First-principles data

Formula, Space group, Case, Functional, Remark, Result, measured
Ge2Sn3SiN8, Pm, -, DFT-PBE, -, computed Eg (direct) 0.842 eV, -
KAlHf₂O₆, Amm2, -, DFT-r2SCAN, -, formation enthalpy -3.15 eV/atom, -
YSc₂InN₄, R3m, -, DFT-PBE, without LO-TO splitting, highest-frequency Γ mode without LO–TO splitting 592 cm^-1, -
Co₂Rh, P3̄m1, -, DFT-PBE, -, magnetic moment 1.36 Bohr magnetons per atom, -
Sr₂ZrRuO₆, I4/m, "+2% (001) biaxial strain, out-of-plane dimension fixed", DFT-PBEsol, -, magnetic moment 0.20 Bohr magnetons per atom, -
CrMoB8, C2/m, +3% biaxial strain in the (010) plane, DFT-PBE, -, density of states within about 0.2 eV of the Fermi energy 0.091 states/eV per atom, -
ordered Mg₀.₅Zn₀.₅, P6₃/mmc, -, CHGNet 0.3.0 (machine-learned potential), -, volume per atom 18.3 Å3/atom, -
Sc₂Pb₂CP₂, P6̄m2, -, DFT-PBE, -, theoretical density 6.077 g/cm3; mean nearest-neighbour (NN) spacing 2.413 Å; lattice parameter along the a axis 3.950 Å; c 11.70 Å; mean first-shell distance at the Pb site 2.490 Å, -
Ge5S2Se3, C2/m, -, DFT-PBEsol, -, theoretical density 5.396 g/cm3; mean nearest-neighbour (NN) spacing 2.701 Å; lattice parameter along the a axis 12.82 Å; lattice constant b 3.871 Å; c 9.462 Å; conventional-cell β 119.5 °, -
ZnTe, -, "-1.5% (001) biaxial strain, out-of-plane dimension fixed", DFT-PBE, doubtful, average high-frequency dielectric constant 8.981, unstrained ZnTe (F-43m): electronic permittivity 7.28 (300 K)
CuAgInGaO4, P3m1, -, DFT-PBEsol, -, electronic density of states at the Fermi level N(EF) 0.048 states/eV per atom, -
TiNbAlC, P-6m2, -, DFT-PBEsol, -, formation enthalpy -0.71 eV/atom, -
GeHfO₃, Pm3̄m, -, WC, -, volume per atom 13.5 Å3/atom, -
K₅SeCl₃, P6̄2m, -, DFT-HSE06, -, computed electronic band gap 1.59 eV, -
aphthitalite (K₁.₅Na₀.₅SO₄), -, pressurized to 5 GPa, DFT-PBE, -, computed electronic band gap 6.30 eV, -
ordered Hf₀.₂₅Zr₀.₇₅O₂, C222, "biaxial ε∥ = +1.5%, (100) plane", DFT (LDA), -, low-frequency dielectric constant 14.0, -
VTa₂NbN₄, P3m1, pressurized to 6 GPa, DFT-r2SCAN, -, lattice parameter along the a axis 3.087 Å; c 11.73 Å; theoretical density 9.636 g/cm3; mean nearest-neighbour (NN) spacing 1.923 Å; shortest bond length from Nb to its first coordination sphere 1.970 Å; first-shell Nb bond distance (max.) 2.104 Å, -
Ti₂CrMoAl₁₂, P4/mmm, "[100] axis strained by +2.25%, remaining dimensions unchanged", DFT-PBEsol, -, density of states within about 0.4 eV of the Fermi energy 0.435 states/eV per atom; spin polarisation near the Fermi level -0.15 %; maximum spin magnetic moment on a single atom 1.809 Bohr magnetons; E_strain 4.494 meV/atom; axial stress under uniaxial loading (tensile positive) 4.457 GPa, -
ordered InP₀.₅As₀.₅, Cm, -2% [100] uniaxial strain, DFT-PBE, -, volume per atom 27.8 Å3/atom, -
HfNbN₂, P3̄m1, -, SevenNet-0 (machine-learned potential), -, volume per atom 11.3 Å3/atom, -
Na₂PdI₆, Fm3̄m, -, PET-OMat-S (machine-learned potential), -, lowest Γ-point phonon frequency excluding acoustic modes (imaginary reported as negative) -68.06 cm^-1, -
BaPbTi₂O₆, Amm2, -, DFT (LDA), doubtful: it includes the strain energy of another functional's geometry, formation enthalpy -3.04 eV/atom, -
Au₄AgPdSn₂, R3m, fixed Ni₄AgPdSn₂ cell, DFT-PBEsol, -, density of states within about 0.2 eV of the Fermi energy 0.269 states/eV per atom, -
Sc₂InBN₄, P4/mmm, -, DFT-PBEsol, -, computed electronic band gap 0.00 eV, -